aqueous-phase Si–Cl bond cleavage by H2O in a SiH2(SiH3)–Cl cluster representing silicon after halogen etching, microsolvated by 3 additional waters, in pure water, associative channel by ωB97M-V/C-PCM//B3LYP-D4 (remark: this method missed its lab check; the change with temperature is unreliable; rough, as its top isn't a saddle) → log10 of the per-bond transition state theory rate in s⁻¹ at 80 °C in pure H2O 8.1, log10 of the per-bond transition state theory rate in s⁻¹ at 160 °C in pure H2O 7.6
aqueous cleavage of the Si-Ge bond of Si(OSiH3)(GeH3)2-GeH3 (a cluster model of SiGe under its native oxide) by HF, 3 added explicit waters, c(etchant) = 1 mol/L, associative path instead of the lowest path located by ωB97M-V/C-PCM//B3LYP-D4 (remark: this method missed its lab check; ωB97M-V's barriers for Ge and SiGe are far above those from measured etch rates) → Gibbs energy of activation at 25 °C taken as the largest increase from the reactants or any preceding minimum 97.7 kJ mol⁻¹
gas-phase reaction Pt(CO)3(py) → Pt(CO)3 + pyridine, py: pyridine by CCSD(T)//PBE0-D3(BJ) (remark: not checked against measurements) → ΔH_diss(298 K) of the bond 24.5 kJ mol⁻¹
one Pt atom on free-standing monolayer h-BN with a single B vacancy, at 6% biaxial tension, where it lands, in a periodic sheet of 71 atoms by HSE06+rVV10 on r²SCAN+rVV10 geometries → HOMO energy relative to the vacuum level on the atom's side -5.52 eV, E_LUMO vs. vacuum level on the side with the atom -3.79 eV
elementary step Si(CH3)3(OC(CH3)(CHC(CH3)(O)))* → Si(CH3)3* + acac* over Mo(110), acac: acetylacetonate by r²SCAN+rVV10//rev-vdW-DF2 (remark: not checked against measurements) → surface reaction energy ΔE, each adsorbate in its own cell -0.70 eV
SiH2(NMe2)2 adsorbed on Si0.5Ge0.5(100)-(2×1), with one H on each dimer atom, non-dissociative adsorption, θ = 0.82 nm⁻² by r²SCAN+rVV10 (remark: one random arrangement of the alloy) → minimum non-bonding separation of adsorbate Si from surface H 2.89 angstrom
bare (001) face of TiSi2 in the C54 structure (Strukturbericht notation), reaction C4H7O* → C3H7* + CO* at a full inhibitor layer of butanal (bound by butanal → C4H7O* + H*; 3.8 per nm²), 1.57 nm² of surface per supercell by optB88-vdW//r²SCAN+rVV10 (remark: r2SCAN+rVV10 missed its lab check on layers' densities and losses; the slab has a lower form) → E_a 1.45 eV
monolayer MoS2, after replacing 1.4 S per nm² by Cl, 1.40 nm² cell by HSE06//r²SCAN+rVV10 → E_HOMO of the slab (vs. vacuum level) -5.01 eV, E_LUMO − E_vac of the slab -4.16 eV
α-quartz SiO2, complex of a F substitutional on O and a Si-site vacancy (FO–VSi), charge -2, spin 1/2, about C1 symmetry, nucleus: O with 2 Si at 1.61 to 1.81 Å, part of the defect, 3.88 Å from the atom with the most spin by DD-PBE0 on HSE06 geometries (remark: HSE06, which gave the structure, may spread the hole too far) → isotropic hyperfine parameter a for ¹⁷O 0.07 MHz, ¹⁷O anisotropic hfi parameter (A∥ − a)/2 -0.15 MHz, eQV_zz/h at the ¹⁷O nucleus -4.21 MHz, integrated spin magnetization in the atom's Voronoi volume 0.000 electrons
wet-chemical oxidation of the Si-Ge bond in SiGe (SiH2(GeH3)-GeH3 cluster) by aqueous H2O2 containing H3O⁺, one-step oxidation mechanism, with 3 additional explicit waters, etchant as a preformed complex at 1 M by LC-ωPBE-D3(BJ)/SMD//B3LYP-D4 (remark: this method missed its lab check; the change with temperature is unreliable; ωB97M-V's barriers for Ge and SiGe are far above those from measured etch rates) → log10 of the reaction rate per bond in 1/s from the Eyring equation at 80 °C with the preassociated etchant complex at 1 M -10.6
4H-SiC, Co in an interstitial position (Co_i) by r²SCAN with HSE06 band edges (remark: a lower state may be missing) → lowest stable net charge -1 e
amorphous indium gallium oxide with an atomic In:Ga ratio of 1:2, In atom (bonded to 5 O; 2.87 Å from the defect) at interstitial H (charge +1; as a hydroxyl; nearest metals Ga at 2.5 Å, In at 2.6 Å, In at 2.6 Å, In at 2.9 Å and In at 2.9 Å) by LAK on r²SCAN geometries (remark: such values missed their lab check, which had only other elements; a learned potential made the glass; includes a lasting rearrangement of the glass) → ¹¹⁵In quadrupolar coupling constant C_Q 140 MHz
pristine TiN(100), C atom (bonded to 3 H and Si; one of 3 alike) of intact adsorbed SiMe3(OEt), 0.86 nm⁻² coverage by r²SCAN ΔSCF on r²SCAN+rVV10 geometries (remark: not checked against measurements; the hole is probably overscreened in this small cell) → core-level C 1s binding-energy shift (relative to C bonded to 3 H and Si in gaseous SiMe3(OEt), after adding the adsorbate-free surface's work function) -1.34 eV, final-state (screening) part of the C 1s shift (relative to C bonded to 3 H and Si in gaseous SiMe3(OEt), after adding the adsorbate-free surface's work function) -2.11 eV
gas-phase ion-pair formation e⁻ + Ti(NHMe)(OMe)3 → Ti(NHMe)(OMe)2⁺ + OCH3⁻ + e⁻ by B2GP-PLYP-D3(BJ)//ωB97X-D3(BJ) (remark: not checked against measurements) → thermochemical threshold E_th(0 K) 8.81 eV
gaseous Zr(OMe)4(NH3) by PBE0-D3(BJ) → smallest Zr-O interatomic distance, central atom to ligand 1.928 angstrom, longest center-to-ligand Zr-O distance 1.971 angstrom, central-atom-to-ligand Zr-N distance 2.458 angstrom, intrinsic atomic orbital charge on the central Zr 1.62 e, Bader charge of the central Zr atom 2.65 e
[Ru(C6H5O3)(H2O)4]²⁺ in aqueous solution, octahedral, doublet, ligand bound by 1 carbonyl O and 1 phenolic O; ligand, in any protonation state: maltolate by B3LYP-D4/C-PCM with no outer waters → bond length from Ru to the ligand's phenolic O 1.948 Å, bond length from Ru to the ligand's carbonyl O 2.044 Å, shortest Ru–O(water) distance 2.057 angstrom, longest Ru–O(H2O) bond 2.123 angstrom